Computed values

| Crystal | Symmetry | System | Theory | Remark | Result |
|---|---|---|---|---|---|
| α-quartz GeO₂ | - | Clᵢ defect, in the energetically most favorable arrangement on its migration route | HSE06 | a rival form or path lies close; not checked against measurements | relaxation volume (charge -1, Fermi level at the valence band top) 33.6 Å³; relaxation volume (charge -1, Fermi level at the conduction band bottom) 24.6 Å³ |
| 4H-SiC | - | Si_{C}-Ga_{Si} associate, most stable configuration of each charge state | r2SCAN | not checked against measurements | relaxation volume (charge 0) 18.2 Å³; slope of the formation energy with tensile biaxial strain in the (001) plane (charge 0) -426 meV/%; slope of the formation energy with tensile strain under uniaxial stress along [100] (charge 0, minimum over orientations) -232 meV/%; slope of the formation energy with tensile strain under uniaxial stress along [100] (charge 0, maximum over orientations) -140 meV/% |
| baddeleyite-type HfO₂ | - | W_{Hf}-Lu_{Hf} associate, most stable configuration of each charge state | r2SCAN | not checked against measurements | relaxation volume (charge +1, Fermi level at the valence band top) -1.3 Å³; relaxation volume (charge +1, Fermi level at the conduction band bottom) -0.4 Å³; slope of the formation energy with tensile biaxial strain in the (001) plane (charge +1, Fermi level at the valence band top) 26 meV/%; slope of the formation energy with tensile strain under uniaxial stress along [100] (charge +1, Fermi level at the valence band top) 36 meV/% |
| wurtzite GaN | P63mc | Os on Ga's site, in its lowest form at each charge | HSE06 | not checked against measurements | relaxation volume (charge +1, Fermi level at the valence band top) 3.7 Å³; relaxation volume (charge +1, Fermi level at the conduction band bottom) 9.8 Å³; slope of the formation energy with tensile biaxial strain in the (001) plane (charge +1, Fermi level at the valence band top) -117 meV/%; slope of the formation energy with tensile strain under uniaxial stress along [100] (charge +1, Fermi level at the valence band top) -40 meV/% |